At the PBEsol+DMFT level, a neutral iron-on-nickel antisite (Fe$_\text{Ni}$) in rhombohedral NiFe$_3$Zr$_2$ [#166] (24-atom simulation cell) (remark: not the ground state) shows a largest lasting moment of a d shell in the paramagnet of 0.754 μB and a largest instantaneous moment of a d shell of 1.944 μB.

According to MS-PBEl, the (0001) surface of Co2Se3 [R-3c] (5.2 Å film) has a magnetic moment of 0.2 μB per atom.